formula, space group, theory, E_form [eV/atom]
tetragonal CoAl2, I4/mmm, AM05, -0.31